r²SCAN+rVV10 run on rutile-phase TiO2 doped substitutionally with 1 Zn in place of Ti and interstitially with 2 H per 16 formula units, lowest-energy config. found, stress = 0, SG P-1 (remark: not checked against measurements; the rutile cell can't hold a distortion that may lower it) finished: proportion of the valence band edge derived from oxygen states = 0.97, Ti-projected weight of the conduction band edge = 0.95, O-projected weight of the conduction band edge = 0.05
RPBE//rev-vdW-DF2 run on the reaction Rh(acac)(cod)* + O* → Rh(acac)* + cyclo[CH(O)CH2CH2CHCHCH2CH2CH]* on Rh(211), acac: acetylacetonate, cod: 1,5-cyclooctadiene (remark: the barrier may be far too high, as the path may not begin at the reactant's lowest pose; only an estimate, as no saddle converged) finished: activation barrier from reactants adsorbed at infinite separation = 2.02 eV
rev-vdW-DF2 run on reaction SiH3N(C(CH3)(NCH3))(CH3)* → Me-amd* + SiH3* on Ni/Si-terminated NiSi(010) (axes b < a < c), Me-amd: N,N'-dimethylacetamidinate (remark: this method missed its lab check; it probably has a faster way to split) finished: forward barrier Ea,fwd, referenced to the adsorbed reactant = 0.39 eV, apparent activation energy relative to the gas-phase reactant = -1.71 eV
harmonic transition-state theory on RPBE//rev-vdW-DF2 run on reaction Al(C2H5)(EtCp)* → Al(EtCp)* + C2H5* on Al/Ru-terminated RuAl(110) finished: base-10 logarithm of the per-site reverse rate constant in s⁻¹ at 300 °C and unit coverages = 2.5
rev-vdW-DF2 run on SiH2I2* → SiHI2* + H* on Si-terminated IrSi(011) (b < a < c) with 7.6 Si nm⁻² preadsorbed, surface cell area 1.57 nm² (remark: not checked against measurements) finished: energy change of the surface reaction, each species adsorbed on its own = -2.26 eV
r²SCAN+rVV10 run on pristine InP(110), band of the C-H stretch of CH3 bonded to N (the lower in wavenumber of 2 such; one mode per cell) at the reacting site after the step SiMe3(NMe2) → SiMe3* + NMe2*, cell area 1.5 nm² (remark: the product may have lower forms) finished: harmonic frequency ω = 2900 cm⁻¹, Morse-estimated fundamental ν01 = 2768 cm⁻¹, harmonic frequency with H replaced by D = 2087 cm⁻¹
LAK on r²SCAN geometries run on amorphous In-Zn oxide (In:Zn = 2:1), In atom (bonded to 6 O at 2.10 to 2.40 Å), defect-free, quenched sample 5 (remark: such values missed their lab check, which had only other elements; a learned potential made the glass) finished: ¹¹⁵In quadrupolar coupling constant C_Q = 114 MHz
r2SCAN run on bulk InSb (F-43m) in which 6.25% of the antimony sites are occupied by silicon (impurity density 9.0×10²⁰ cm⁻³), non-SOC calculation, ordered array of charge-neutral dopants, undoped r2SCAN+rVV10 cell parameters (remark: not checked against measurements) finished: valence band maximum relative to the Fermi level in the undoped crystal with the same hole density and a uniform neutralising background = 0.305 eV
PBEsol ΔSCF on r²SCAN+rVV10 geometries run on clean (-111) face of HfO2 in the monoclinic phase, O atom (bonded to C and Si, and to Hf of the surface) of intact adsorbed SiMe3(OMe), coverage 0.76 × 10¹⁴ cm⁻² (remark: not checked against measurements) finished: core-level O 1s binding-energy shift (relative to O bonded to C and Si in gaseous SiMe3(OMe)) = 0.64 eV
r²SCAN+rVV10 run on one N2 molecule on free-standing monolayer h-BN with a four-atom hole (one N and its three neighbours) whose 6 rim atoms each carry one H (remark: r2SCAN+rVV10 missed its lab check on the few such cases measured) finished: energy of the penetration transition state with respect to the free gas = 1.34 eV, physisorption energy (negative if bound) = -0.160 eV, permeation barrier height E(TS) − E(physisorbed) = 1.50 eV
r²SCAN+rVV10 run on InMe3 adsorbed on AlN(0001), with three F for every four top Al atoms, intact molecule, surface coverage 1.00 nm^-2 (remark: partly dissociated, with a bond stretched by over 18%; the slab has an unscreened polarization field; at best metastable, as a reacted form is lower in r2SCAN+rVV10; a bond of the surface opens) finished: net Bader charge of the adsorbate = 0.12 e, vacuum level shift upon adsorption = -1.02 eV
RPBE//rev-vdW-DF2 run on CH3CH2I* decomposition to CH2CH2I* and H* on the (110) face of molybdenum carrying 2.3 acetylacetonate groups per square nanometer, 1.75 nm² cell, acac: acetylacetonate (remark: the layer has a lower arrangement that the search missed; the path may rise further; only an estimate, as no saddle converged; a reactant or product has no intact minimum; further bonds break past the saddle; the reactant is unbound in this method, so this means little) finished: forward barrier Ea,fwd, referenced to the adsorbed reactant = 0.67 eV
r²SCAN with half a core hole run on amorphous Ga2O3, O atom (neighbours Ga at 1.79 Å (which has 4 O), Ga at 1.86 Å (5 O), Ga at 1.95 Å (5 O)), quenched, defect-free, sample ID 8, 1 eV broadening applied, energy calibrant: measured ZnO peak (remark: not checked against measurements; a learned potential made the glass) finished: cross-section at the top of the only O K-edge NEXAFS peak = 1.22 Mb
rev-vdW-DF2//r²SCAN+rVV10 run on fluorinated r-GeO2(110) with 5.6 terminal F and 5.6 μ-F per nm², etch step *GeF2 + *O + HF(g) + H2O(g) → *GeF2-F + *O-H + H2O(g) (HF splitting its H-F bond over GeF2 and O, with H2O as the proton's relay), r(Ge–O) 1.84, 1.84, 1.86 and 1.86 Å, r(Ge–F) 1.92 and 1.92 Å in the initial state, 1.07 nm² cell (remark: not checked against measurements; other bonds change too; sensitive to the slab's thickness; the products lie above the transition state; the saddle covers only part of the step) finished: energy barrier from the adsorbed reactants to the transition state = 0.49 eV, transition state energy ETS referenced to the free reactants = -0.32 eV, effective barrier (largest energy rise from an earlier to a later state along the pathway, including desorption) = 2.35 eV
HSE06 run on an O vacancy with added 2 H near the interface of amorphous HfO2 on amorphous Al2O3, 0.1 Å into the amorphous Al2O3 from interface 1 (remark: one site in one model; the passivant doesn't stay bonded at the defect) finished: net spin magnetic moment in charge state +3 = 1 μB, maximum on-site spin moment from Hirshfeld partitioning, on Hf, charge state +3 = 0.39 μB
B3LYP-D4/C-PCM run on initial intermediate of acidic (H3O⁺) hydrolysis of the Si-N bond in the silicon nitride cluster Si(OH)3-NHSi(NH2)3 in water, 3 further explicit waters, etchant at 1 mol/L, associative path; at this point: adduct finished: Si-N bond distance (bond to the leaving group) = 2.000 Å